Simulation summary

When Zn6SeSTe4 in No. 23 is calculated with r2SCAN meta-GGA, the volume per atom is 24 Å³ per atom.